First-principles data

Calculations on Mg3NiO4 (Pm-3m) (temperature: 300) with r2SCAN+U yield a 4-phonon to total scattering rate ratio τ_4ph⁻¹/τ_tot⁻¹ for heat-carrying modes (phonon BTE, r2SCAN+U, 300 K) of 6.1 % and a phonon mean free path at 50% cumulative lattice thermal conductivity at room temperature (BTE, r2SCAN+U) of 202.7 nm.

With r2SCAN, from the Fermi surface, we obtain for HgNbS₂ (P6₃/mmc) a mean intraband plasma frequency at the r2SCAN level of 3.13 eV.

Calculations on thortveitite-type magnesium diarsenate with a calculation of effective masses (r2SCAN on HSE06's structure, without spin-orbit coupling) yield a separation ΔE between the top valence band and the next lower band at the hole band edge of 0.39 eV.

With PBEsol, we obtain for the MoZn₂ (112̄0) surface (P6₃/mmc) a surface energy γ of 1.95 J/m^2.